Simulation summary

Formula & Space group & Method & E_above_hull [meV atom⁻¹] & Energy of cohesion [eV atom⁻¹] & ρ_calc [g/cc] \\
\hline
Ba6P3Cl2 & C2/m & r2SCAN+rVV10 & 16 & 4.15 & 3.91 \\